CdHg2Zn3S6 (Cm, #8)
functional: r2SCAN
avg. distance from S to its 4 NNs: 2.452 Å

CdZnSeS (Pmm2), 1 + 1 superlattice
functional: PBE
avg. distance from S to its 4 NNs: 2.481 Å

CdMg3S4 (Cm)
functional: r2SCAN
avg. distance from S to its 4 NNs: 2.474 Å